crystal & symmetry & system & functional & remark & result \\
\hline
SrSbAsO₆ & #149 & - & TASK & doubtful & hole mass (harmonic mean over directions) 4.874 m_e \\
LaIrSbO₆ & #149 & (0001) biaxial strain, ε = -1.5% & LDA & - & density of states within about 0.2 eV of the Fermi level 0.694 states/eV per atom; spin polarisation near the Fermi level -49.08 %; largest spin moment on one atom 0.493 μB \\
C6H12Cl2HgN4O3 & P-1 & - & DD-r²SCANH & - & computed smallest direct gap 6.367 eV \\
InGaAl2Sb4 & P222 & - & OFR2 & - & density of states within about 0.2 eV of the Fermi level 0.368 states/eV per atom \\